Relaxed structures from a DFT study of these cases:
- a 2-atom Nb cluster on β-Si3N4(10-10) with 4.5 NH2 and 4.5 NH per nm²
- a single Nb adatom on β-Si3N4(10-10) with 4.5 NH2 and 4.5 NH per nm²
- a 3-atom Nb cluster on β-Si3N4(10-10) with 4.5 NH2 and 4.5 NH per nm²
- a 4-atom Nb cluster on β-Si3N4(10-10) with 4.5 NH2 and 4.5 NH per nm²
- a 5-atom Nb cluster on β-Si3N4(10-10) with 4.5 NH2 and 4.5 NH per nm²
- a 6-atom Nb cluster on β-Si3N4(10-10) with 4.5 NH2 and 4.5 NH per nm²

They can include metastable forms and reference structures, such as a clean host or a free molecule. Learned potentials proposed many of the starting structures, and made any amorphous part.

A slab (H30N54Nb6Si36), relaxed in rev-vdW-DF2 with the first 48 atoms held:
126
Lattice="11.5584 0 0 -1.5723 11.451 0 0 0 27.6" pbc="T T F"
H 10.956 0.417 2
H 8.768 2.326 2
H 6.58 4.234 2
H 4.391 6.142 2
H 2.203 8.051 2
H 0.014 9.96 2
H 4.838 0.961 3.159
H 2.649 2.87 3.159
H 0.461 4.778 3.159
H 9.831 6.686 3.159
H 7.642 8.595 3.159
H 5.454 10.504 3.159
Si 10.872 0.317 3.477
Si 8.683 2.225 3.477
Si 6.495 4.134 3.477
Si 4.306 6.042 3.477
Si 2.118 7.951 3.477
Si -0.071 9.859 3.477
N 5.232 0.477 3.956
N 9.247 0.663 3.975
N 3.044 2.386 3.956
N 7.058 2.571 3.975
N 0.855 4.294 3.956
N 4.87 4.48 3.975
N 10.225 6.203 3.956
N 2.681 6.388 3.975
N 8.037 8.111 3.956
N 0.493 8.297 3.975
N 5.848 10.02 3.956
N 9.863 10.205 3.975
N 0.355 1.511 4.179
N 9.725 3.42 4.179
N 7.536 5.328 4.179
N 5.348 7.237 4.179
N 3.159 9.145 4.179
N 0.971 11.054 4.179
Si 1.998 1.186 4.629
Si -0.19 3.095 4.629
Si 9.18 5.004 4.629
Si 6.991 6.912 4.629
Si 4.803 8.82 4.629
Si 2.614 10.729 4.629
Si 6.138 1.516 4.997
Si 3.95 3.425 4.997
Si 1.761 5.333 4.997
Si -0.427 7.242 4.997
Si 8.943 9.15 4.997
Si 6.754 11.059 4.997
N 7.277 0.618 5.931
N 5.065 2.499 5.951
N 2.875 4.413 5.961
N 0.696 6.324 5.963
N 10.063 8.227 5.962
N 7.867 10.133 5.954
N 2.093 1.294 6.379
N -0.11 3.188 6.377
N 9.27 5.092 6.376
N 7.083 7.006 6.366
N 4.905 8.909 6.363
N 2.701 10.837 6.371
Si 3.219 0.372 7.338
Si 1.019 2.279 7.338
Si 10.403 4.193 7.347
Si 8.216 6.103 7.333
Si 6.042 8.012 7.34
Si 3.841 9.9 7.296
Si 7.419 0.776 7.656
Si 5.214 2.666 7.677
Si 3.005 4.576 7.693
Si 0.828 6.481 7.701
Si 10.19 8.375 7.701
Si 7.994 10.283 7.689
N 9.054 0.44 8.122
N 6.866 2.362 8.111
N 4.648 4.232 8.146
N 2.469 6.148 8.209
N 0.279 8.058 8.193
N 9.634 9.956 8.167
N 4.713 11.058 8.247
N 1.983 3.327 8.331
N -0.205 5.249 8.319
N 9.142 7.163 8.323
N 6.924 9.106 8.312
N 4.125 1.475 8.39
N 7.319 5.093 8.437
N 5.148 6.987 8.435
N 2.936 8.885 8.38
N 0.75 10.812 8.437
N 0.145 1.266 8.455
N 9.525 3.187 8.498
H 5.534 0.151 8.811
H 3.373 2.05 8.832
Si 10.061 1.592 8.927
Si 7.875 3.52 8.914
Si 5.676 5.408 8.896
Si 3.531 7.356 8.92
Si 1.336 9.253 8.923
Si -0.888 11.125 8.908
H 1.595 3.506 9.259
H -0.543 5.377 9.274
H 8.795 7.297 9.275
H 6.74 9.11 9.336
Nb 4.883 10.835 10.507
N 5.434 5.183 10.594
N -1.022 10.856 10.612
N 9.975 1.404 10.708
N 7.772 3.442 10.699
N 3.478 7.227 10.695
N 1.188 9.083 10.694
Nb 4.597 0.988 10.909
H 3.995 6.347 10.9
H 0.281 9.558 10.896
H 10.869 0.988 11.007
H 7.102 4.181 10.966
H 5.085 4.293 10.984
H 1.025 8.102 10.968
H 9.692 10.443 11.027
H 8.671 3.733 11.108
H 2.537 7.079 11.082
H 9.928 2.314 11.183
H 5.86 5.8 11.293
H -0.448 11.387 11.279
Nb 6.775 1.683 11.942
Nb 8.404 0.136 11.966
Nb 4.5 8.848 12.012
Nb 2.717 10.26 12.037

A slab (H30N54Nb6Si36), relaxed in PBEsol with the first 48 atoms held:
126
Lattice="11.5584 0 0 -1.5723 11.451 0 0 0 27.6" pbc="T T F"
H 10.956 0.417 2
H 8.768 2.326 2
H 6.58 4.234 2
H 4.391 6.142 2
H 2.203 8.051 2
H 0.014 9.96 2
H 4.838 0.961 3.159
H 2.649 2.87 3.159
H 0.461 4.778 3.159
H 9.831 6.686 3.159
H 7.642 8.595 3.159
H 5.454 10.504 3.159
Si 10.872 0.317 3.477
Si 8.683 2.225 3.477
Si 6.495 4.134 3.477
Si 4.306 6.042 3.477
Si 2.118 7.951 3.477
Si -0.071 9.859 3.477
N 5.232 0.477 3.956
N 9.247 0.663 3.975
N 3.044 2.386 3.956
N 7.058 2.571 3.975
N 0.855 4.294 3.956
N 4.87 4.48 3.975
N 10.225 6.203 3.956
N 2.681 6.388 3.975
N 8.037 8.111 3.956
N 0.493 8.297 3.975
N 5.848 10.02 3.956
N 9.863 10.205 3.975
N 0.355 1.511 4.179
N 9.725 3.42 4.179
N 7.536 5.328 4.179
N 5.348 7.237 4.179
N 3.159 9.145 4.179
N 0.971 11.054 4.179
Si 1.998 1.186 4.629
Si -0.19 3.095 4.629
Si 9.18 5.004 4.629
Si 6.991 6.912 4.629
Si 4.803 8.82 4.629
Si 2.614 10.729 4.629
Si 6.138 1.516 4.997
Si 3.95 3.425 4.997
Si 1.761 5.333 4.997
Si -0.427 7.242 4.997
Si 8.943 9.15 4.997
Si 6.754 11.059 4.997
N 2.892 4.429 5.948
N 7.258 0.603 5.96
N 5.063 2.508 5.956
N 0.694 6.324 5.953
N 10.057 8.23 5.956
N 7.871 10.149 5.96
N 2.138 1.293 6.366
N -0.096 3.169 6.354
N 9.276 5.081 6.352
N 7.109 6.999 6.362
N 4.923 8.911 6.363
N 2.743 10.836 6.37
Si 3.233 0.359 7.335
Si 1.03 2.252 7.294
Si 10.399 4.172 7.31
Si 8.226 6.076 7.321
Si 6.041 7.985 7.319
Si 3.85 9.894 7.321
Si 7.38 0.725 7.697
Si 5.188 2.637 7.686
Si 3 4.553 7.677
Si 0.786 6.433 7.69
Si 10.173 8.343 7.692
Si 7.991 10.266 7.699
N 9.011 0.392 8.213
N 6.809 2.295 8.175
N 4.627 4.203 8.176
N 2.427 6.103 8.203
N 0.251 8.009 8.18
N 9.628 9.921 8.173
N 1.951 3.324 8.29
N -0.247 5.222 8.287
N 9.12 7.144 8.329
N 6.926 9.065 8.329
N 4.732 10.98 8.337
N 0.144 1.218 8.363
N 4.124 1.438 8.395
N 9.496 3.142 8.376
N 7.329 5.045 8.397
N 5.135 6.939 8.376
N 2.939 8.856 8.38
N 0.762 10.765 8.386
Si 10.086 1.598 8.875
Si 7.874 3.469 8.888
Si 5.705 5.377 8.899
Si 3.515 7.297 8.864
Si 1.301 9.194 8.882
Si -0.877 11.103 8.884
H 4.704 0.839 9.008
H 1.373 3.721 9.126
H 9.416 6.739 9.225
H 7.272 8.621 9.182
H 5.095 10.525 9.178
H -0.276 5.101 9.335
Nb 2.859 2.711 10.323
N 10.194 1.621 10.626
N 7.831 3.17 10.589
N 5.584 5.262 10.604
N 3.389 7.109 10.61
N 1.206 9.002 10.59
N -1.118 10.991 10.591
H 10.509 0.684 10.952
H 9.281 1.914 11.015
H 6.905 3.022 11
H 4.923 4.554 11.001
H 4.311 6.952 11.044
H 2.852 7.897 11.015
H 0.646 8.251 11.009
H -1.07 10.044 10.974
H 1.093 0.17 11.118
H 8.39 3.802 11.177
Nb 2.257 5.126 11.206
H 6.423 5.366 11.172
H 1.331 9.797 11.215
Nb 0.444 2.953 11.353
Nb -0.038 5.22 12.137
Nb 2.892 2.807 12.707
Nb 1.373 4.236 13.709

A slab (H30N54Nb6Si36), relaxed in rev-vdW-DF2 with the first 48 atoms held:
126
Lattice="11.5584 0 0 -1.5723 11.451 0 0 0 27.6" pbc="T T F"
H 10.956 0.417 2
H 8.768 2.326 2
H 6.58 4.234 2
H 4.391 6.142 2
H 2.203 8.051 2
H 0.014 9.96 2
H 4.838 0.961 3.159
H 2.649 2.87 3.159
H 0.461 4.778 3.159
H 9.831 6.686 3.159
H 7.642 8.595 3.159
H 5.454 10.504 3.159
Si 10.872 0.317 3.477
Si 8.683 2.225 3.477
Si 6.495 4.134 3.477
Si 4.306 6.042 3.477
Si 2.118 7.951 3.477
Si -0.071 9.859 3.477
N 5.232 0.477 3.956
N 9.247 0.663 3.975
N 3.044 2.386 3.956
N 7.058 2.571 3.975
N 0.855 4.294 3.956
N 4.87 4.48 3.975
N 10.225 6.203 3.956
N 2.681 6.388 3.975
N 8.037 8.111 3.956
N 0.493 8.297 3.975
N 5.848 10.02 3.956
N 9.863 10.205 3.975
N 0.355 1.511 4.179
N 9.725 3.42 4.179
N 7.536 5.328 4.179
N 5.348 7.237 4.179
N 3.159 9.145 4.179
N 0.971 11.054 4.179
Si 1.998 1.186 4.629
Si -0.19 3.095 4.629
Si 9.18 5.004 4.629
Si 6.991 6.912 4.629
Si 4.803 8.82 4.629
Si 2.614 10.729 4.629
Si 6.138 1.516 4.997
Si 3.95 3.425 4.997
Si 1.761 5.333 4.997
Si -0.427 7.242 4.997
Si 8.943 9.15 4.997
Si 6.754 11.059 4.997
N 7.256 0.601 5.964
N 5.063 2.509 5.959
N 2.892 4.428 5.952
N 0.694 6.324 5.957
N 10.057 8.228 5.957
N 7.869 10.146 5.963
N 2.133 1.295 6.372
N -0.1 3.168 6.361
N 9.272 5.077 6.357
N 7.104 6.997 6.365
N 4.916 8.907 6.367
N 2.735 10.831 6.373
Si 3.233 0.361 7.342
Si 1.031 2.255 7.308
Si 10.399 4.174 7.321
Si 8.226 6.079 7.328
Si 6.04 7.987 7.326
Si 3.848 9.895 7.329
Si 7.384 0.731 7.703
Si 5.194 2.645 7.692
Si 3.009 4.565 7.682
Si 0.795 6.444 7.696
Si 10.18 8.351 7.695
Si 7.997 10.272 7.703
N 9.02 0.402 8.213
N 6.819 2.306 8.173
N 4.638 4.218 8.177
N 2.44 6.119 8.2
N 0.261 8.023 8.182
N 9.637 9.932 8.164
N 1.95 3.338 8.311
N -0.237 5.226 8.296
N 9.131 7.147 8.327
N 6.931 9.071 8.327
N 4.733 10.987 8.336
N 0.15 1.229 8.396
N 4.12 1.45 8.392
N 9.503 3.153 8.408
N 7.336 5.055 8.417
N 5.141 6.952 8.401
N 2.944 8.868 8.406
N 0.766 10.777 8.41
Si 10.087 1.602 8.9
Si 7.875 3.477 8.909
Si 5.71 5.388 8.918
Si 3.519 7.307 8.89
Si 1.304 9.204 8.905
Si -0.877 11.106 8.903
H 4.654 0.881 9.064
H 1.339 3.758 9.081
H 7.178 8.699 9.244
H 5.014 10.591 9.234
H -0.308 5.142 9.337
H 9.36 6.792 9.261
Nb 2.831 2.697 10.388
N 7.794 3.168 10.609
N 5.597 5.273 10.626
N 3.394 7.114 10.642
N 1.204 9.008 10.614
N -1.151 10.939 10.604
N 10.165 1.61 10.658
H 10.443 0.673 10.997
H 9.255 1.913 11.043
H 6.866 2.982 10.996
H 4.964 4.557 11.039
H 0.608 8.286 11.028
H -1.188 9.98 10.951
H 4.314 6.984 11.08
H 2.853 7.892 11.053
H 1.052 0.059 11.192
H 8.313 3.805 11.224
H 6.433 5.411 11.19
H 1.331 9.805 11.237
Nb 2.264 5.111 11.309
Nb 0.422 2.947 11.443
Nb -0.047 5.234 12.249
Nb 2.888 2.768 12.79
Nb 1.367 4.205 13.823
